Calculated properties

[DFT-LDA] Ga2Al2B2Sb3P3 (C2) (remark: doubtful: it includes the strain energy of another functional's geometry): energy of mixing from GaAlBP3 and GaAlBSb3 in the Imm2 structure = 42.42 meV/atom